First-principles data

formula, symmetry, system, method, remark, result
gas-phase reaction Zn(allyl)2 → Zn(allyl) + allyl, -, -, ωB97M(2)//PBE0-D3(BJ), not checked against measurements, reaction enthalpy for bond cleavage at 298 K 240.1 kJ mol⁻¹
"In-Ga-Zn oxide (amorphous, 2:3:1 metal atomic ratio)", -, "O atom (of a hydroxyl; neighbours Zn at 2.02 Å (which has 5 O), In at 2.29 Å (5 O), In at 2.34 Å (4 O); H at 0.985 Å; 0.99 Å from the defect) at interstitial H (charge -1; as a hydroxyl; nearest metals Zn at 2.4 Å, In at 2.5 Å, In at 2.5 Å, In at 2.6 Å and In at 2.9 Å)", r2SCAN ΔSCF, "a learned potential made the glass; metals trap two of the electrons, and in HSE06 such forms are almost never as stable as charge +1; includes a lasting rearrangement of the glass; without the cell's charged background, about 0.2 eV higher per unit of positive charge", XPS chemical shift ΔEb of the O 1s level relative to its mean in the defect-free film 0.34 eV
H-covered Si(001)-2×1, -, "reaction Si3H8(g) + H* → SiH3* + Si2H6(g) (exchange with a surface group; the molecule's Si atom gives one of its own H atoms to the leaving group, and takes the surface's) at a surface Ge atom next to Si, 2.36 nm² supercell", transition-state theory on HSE06-D3(BJ)//r2SCAN+rVV10, not checked against measurements, "log10(rate/s⁻¹) per free site from the gas at 1 Torr, 400 °C -7.6; log10(rate/s⁻¹) per free site from the gas at 1 Torr, 600 °C -5.6; log10(rate/s⁻¹) per free site from the gas at 1 Torr, 800 °C -4.3; log10(rate/s⁻¹) per free site from the gas at 1 Torr, 1000 °C -3.3; log10 of the rate constant in s⁻¹ from the adsorbed state at 400 °C -0.1; log10 of the rate constant in s⁻¹ from the adsorbed state at 600 °C 2.8"
second intermediate in the cleavage of the Si–O bond of the SiO2 cluster model SiF3-OSi(OH)F2 by HF2⁻ in aqueous solution, -, "3 further explicit waters, etchant at 1 mol/L, associative path; at this point: adduct", B3LYP-D4/C-PCM, -, Si–O(leaving group) distance 1.756 Å
clean C54-TiSi2(001) surface, -, "reaction RuCp2 → C10H9Ru* + H* (by C-H scission, with further changes of bonds; RuCp2 = bis(cyclopentadienyl)ruthenium), surface cell area 1.57 nm²", r2SCAN+rVV10, other bonds change too; the slab has a lower form, Bader partial charge on the reacting Ti atom in the transition-state structure 1.42 e; Bader partial charge on the reacting C atom in the transition-state structure -0.44 e; Bader partial charge on the reacting H atom in the transition-state structure -0.16 e
amorphous Al2O3 with 7.2 OH per nm², -, "Mo(CO)6 adsorbed on a full inhibitor layer of isopropanol (bound by iPrOH + OH* → C3H7O* + H2O; 3.6 per nm²), 1.11 nm² cell, gas at 10 Pa", transition-state theory on ωB97M-V//r2SCAN+rVV10, not checked against measurements; one patch of a glass that a learned potential made; the slab has a lower form; with estimated vibrations, "base-10 logarithm of the equilibrium fractional coverage of the intact adsorbate at 250 °C, without reactions -7.7"
"In-Ga-Zn oxide (amorphous, 1:1:2 metal atomic ratio)", -, "Zn atom (bonded to 4 O; 2.86 Å from the defect) at interstitial H (charge -1; as H on metal; nearest metals Zn at 1.8 Å, In at 1.9 Å, Zn at 2.9 Å, Ga at 3.0 Å and Zn at 3.2 Å)", DFT-r2SCAN, "not checked against measurements; a learned potential made the glass; usually not the lowest form at this charge; without the cell's charged background, about 0.2 eV higher per unit of positive charge; with the core hole its sign may differ", "Zn 1s binding energy shift without final-state effects, relative to the Zn average in the defect-free film 0.17 eV; initial-state contribution to the Zn 1s binding energy shift, referenced to the same atom with no defect present -0.04 eV"
a single Cu adatom on Ta(110) with Si in a quarter of its top layer, -, -, RPBE, not checked against measurements; the added element's arrangement is assumed, hopping barrier along the easiest diffusion direction 0.498 eV; exchange diffusion barrier with a surface atom 0.638 eV
"SiMe3Cl adsorbed on Si(111), with one H on each top Si atom", -, "not dissociated, surface concentration 0.87E14 cm-2", HSE06-D3//r2SCAN+rVV10, not checked against measurements, adsorption energy (negative if bound) -0.40 eV
gaseous HiPr-amd, -, "10 Pa in 100 Pa of N2, HiPr-amd: N,N'-diisopropylacetamidine", unimolecular rate theory on PBE0-D3(BJ), the same calculation in ωB97M-V missed its lab check on main-group rates; faster routes may be missing, "log10 of the total first-order rate constant for one-step unimolecular decomposition, in s⁻¹, at 100 °C -17.6; log10 of the total first-order rate constant for one-step unimolecular decomposition, in s⁻¹, at 200 °C -11.1; log10 of the total first-order rate constant for one-step unimolecular decomposition, in s⁻¹, at 300 °C -6.7; log10 of the total first-order rate constant for one-step unimolecular decomposition, in s⁻¹, at 400 °C -3.0; temperature at which the overall one-step unimolecular dissociation rate reaches 0.01 s⁻¹ 430 °C"
"Ni6/MoS2 monolayer, freestanding, with 1 in 16 top S atoms vacant", -, no reaction with the surface, rev-vdW-DF2, the same calculation in r2SCAN+rVV10 missed its lab check; the flat form isn't level, energy of the heaped or upright form less the flat-lying form -0.28 eV
gas-phase dissociative electron attachment e⁻ + Ru(dmbd)(CO) → Ru(CO)⁻ + dmbd, -, "dmbd: 2,3-dimethylbutadiene", PBE0-D3(BJ)//ωB97X-D3(BJ), not checked against measurements, thermochemical threshold at 0 K 1.63 eV
wurtzite gallium(III) nitride, P63mc, "nitrogen-on-gallium antisite, total magnetization (μB): 0 for q = +2, 1 for q = +1, metastable minimum for q = +1", DD-r2SCAN, a lower electronic state was found; such values missed their lab check, luminescence band width at 0 K for capture of an electron by the defect with charge +2 0.41 eV
HCO* → CO* + H* on the Al-terminated Al3Ta(110) surface, -, -, rev-vdW-DF2, this method missed its lab check, "intrinsic activation energy of the surface step, from the adsorbed reactant 1.06 eV"
"three-step thermal ALD of Al3Ti with TiF4, AlI3 and H2 pulses, in that order, on Al-terminated Al3Ti(110)", -, "doses: 10 Pa for 2 s then 100 Pa for 10 s then 100 Pa for 10 s, with 5 s purges", a mean-field microkinetic model on optB88-vdW//rev-vdW-DF2 (worse than guessing on published processes), "this model missed its lab check; no growth of Al3Ti, with solid AlF3 favoured; that may be false, as this functional puts deposition too far uphill", net Al GPC at 100 °C 0.00 atoms/nm²; net Ti GPC at 100 °C 0.00 atoms/nm²
amorphous InGaZnO4 of low density (5.53 g/cm³), -, "O atom (of a hydroxyl; neighbours Ga at 1.87 Å (which has 4 O), In at 2.22 Å (6 O); H at 0.980 Å; 0.98 Å from the defect) at interstitial H (charge +1; as a hydroxyl; nearest metals Ga at 2.4 Å, In at 2.7 Å, Ga at 2.8 Å, Zn at 2.9 Å and Ga at 2.9 Å)", HSE06 ΔSCF on r2SCAN geometries, "a learned potential made the glass; without the cell's charged background, about 0.2 eV higher per unit of positive charge", XPS chemical shift ΔEb of the O 1s level relative to its mean in the defect-free film 1.78 eV
*Al(CH3)3Cl → *Al(CH3)3 + *Cl over W(110), -, -, rev-vdW-DF2, this method puts whole depositions too far uphill; a bond is so stretched that an adsorbate may be little more than its pieces, ΔE_rxn (species adsorbed separately) 0.07 eV
gaseous Mo(CO)5⁻, -, "doublet, anion of: pentacarbonylmolybdenum", ωB97X-D3(BJ), -, center-to-ligand d_min(Mo–C) 1.933 Å; longest Mo–C distance from the central atom to a ligand 2.030 Å; smallest C–Mo–C bond angle 89 deg; ∠(C–Mo–C)_max 172 deg
anion-doped polar o-HfO2 with 6.25% of the anion sites occupied by N and 3.12% of the O sites vacant as charge compensation, -, "homogeneous switching, Pca2_1 → Pbcm → Pca2_1 with O crossing the cation planes, stress-free Hf32O58N4 cell", DFT-r2SCAN, not checked against measurements, switching barrier Eb 204.3 meV per formula unit; energy difference between the reversed and initial states at fixed dopant positions 18.5 meV per formula unit; Ps along c (ΔP/2) 76.9 μC/cm2
Mg3Co2Ga7, C2/c, "r²SCAN meta-GGA geometry, axes labelled b, c, a from longest to shortest", PBEsol + Boltzmann transport with a constant mean free path, the same calculation in r2SCAN missed its lab check; so anisotropic that a polycrystal's value can lie far from the mean, "orientation-averaged normal Hall coefficient at 295 K (low field, negative for n-type conduction) -0.144 ×10⁻¹⁰ m³/C"
3C-carborundum, -, "complex formed by oxygen incorporated on the carbon sublattice and a silicon monovacancy, 3C polytype, charge 0, spin 1, about C3v symmetry, nucleus: C with 4 Si at 1.88 to 1.91 Å, 2.98 Å from the atom with the most spin, mean of 6 alike", r2SCAN on HSE06 geometries, -, atomic spin population (Voronoi partitioning) 0.032 electrons
"a-SiO2 (1 OH per 6 Si, Si36O75H6 supercell)", -, "one triplet O2 molecule, site of lowest insertion energy in one supercell, nearest atom of the unperturbed glass 2.93 Å from its center, tightest contact O–H 2.77 Å", r2SCAN+rVV10, not checked against measurements; the glass is a bond-switching model; the search can miss sites where the gas takes an electron or reacts, incorporation energy relative to the isolated gas species (negative if bound) -0.29 eV; ZPE correction to E_sol 0.03 eV
electron-impact ion-pair formation from gas-phase MnI(CO) giving Mn(CO)⁺ and I⁻, -, -, r2SCAN-D4//ωB97X-D3(BJ), not checked against measurements, thermochemical threshold at 0 K 7.18 eV
amorphous In-Zn-O with In:Zn = 1:1, -, "O atom (bonded to 2 In and 1 Zn; 3.49 Å from the defect) at interstitial H (charge -1; as a hydroxyl; nearest metals In at 2.6 Å, In at 2.7 Å, In at 2.7 Å, Zn at 2.9 Å and Zn at 3.1 Å)", HSE06 on r2SCAN geometries, "such values missed their lab check; a learned potential made the glass; metals trap two of the electrons, and in HSE06 such forms are almost never as stable as charge +1; includes a lasting rearrangement of the glass; the sign means little, as η is near 1", C_Q (e²qQ/h) of ¹⁷O -6.25 MHz